Crystal, System, Method, Remark, ¹⁷O quadrupole coupling C_Q (eQV_zz/h) [MHz]
am-InGaZnO₄, "O atom (bonded to 1 In and 2 Ga; 1.70 Å from the defect) at interstitial H (charge +1; as a hydroxyl; nearest metals Ga at 2.5 Å, Zn at 2.5 Å, Zn at 2.7 Å, Ga at 2.8 Å and Ga at 3.0 Å)", HSE06 on r2SCAN geometries, such values missed their lab check; a learned potential made the glass; includes a lasting rearrangement of the glass, -4.95